At the DFT-r2SCAN level, Ta₄GaTe₂Se₂S₄ (Imm2) shows a density of 7.425 g/cm³, a mean distance to the nearest neighbour of 2.429 Å, a lattice constant a of 7.464 Å, a lattice constant b of 7.576 Å, a lattice constant c of 10.56 Å and a mean distance from Te to its nearest neighbour of 2.559 Å.

At the DFT-PBEsol level, Fe₇Ni₃ (100) (C2/m) (6.3 Å thick) shows a work function of 4.43 eV.

According to DFT-r2SCAN, Y₃ZrIr₈ (Cm) (remark: doubtful: the average over energy may be far from the value at the Fermi level itself, and can even change the other way) has a density of states within about 0.4 eV of the Fermi level of 0.687 states/eV per atom.

According to MACE-MPA-0 (machine-learned potential), Ca₂O₂Cl₃ (010) (C2/m) (6.0 Å thick) has a surface energy of 0.29 J/m2.